DFT results

dissociation of adsorbed PF<sub>2</sub>O into adsorbed PF<sub>2</sub> and O on Rh(100) by r²SCAN+rVV10//rev-vdW-DF2 (remark: the same calculation in rev-vdW-DF2 missed its lab check) → activation energy from the adsorbed reactant 1.41 eV
decomposition of adsorbed cyclo[CH(O)CH<sub>2</sub>CH<sub>2</sub>CHCHCH<sub>2</sub>CH<sub>2</sub>CH] to adsorbed 1,5-cyclooctadiene and adsorbed O on Ir(100), cod: 1,5-cyclooctadiene by RPBE//rev-vdW-DF2 → activation energy from the adsorbed reactant 0.67 eV
Si<sub>2</sub>Cl<sub>6</sub>* → SiCl<sub>2</sub>SiCl<sub>3</sub>* + Cl* on the Si-terminated CoSi<sub>2</sub>(111) surface with 1.8 PF<sub>3</sub>/nm² preadsorbed, periodic surface cell of 1.12 square nanometres by optB88-vdW//rev-vdW-DF2 (remark: the same calculation in rev-vdW-DF2 missed its lab check on clean surfaces' barriers) → activation energy from the adsorbed reactant 1.17 eV, apparent activation energy relative to the gas-phase reactant 0.34 eV, ΔE<sub>TS</sub> relative to the clean surface (gas-phase reference for both) 0.05 eV
reaction Ru(C2H5)Cp(CO)2* → Ru(C2H5)Cp(CO)* + CO* on Ru(10-11) by optB88-vdW//rev-vdW-DF2 (remark: the same calculation in rev-vdW-DF2 missed its lab check; the saddle is mainly another motion than the bond's breaking) → activation energy from the adsorbed reactant 0.25 eV
formation of CH<sub>2</sub>CH<sub>2</sub>OH* and H* from CH<sub>3</sub>CH<sub>2</sub>OH* on the Mo(110) slab with Cp preadsorbed at a surface density of 2.3 nm⁻², periodic surface cell of 1.75 square nanometres by rev-vdW-DF2 (remark: this method missed its lab check on clean surfaces' barriers) → activation energy from the adsorbed reactant 0.81 eV, reverse activation barrier from the separately adsorbed products 1.17 eV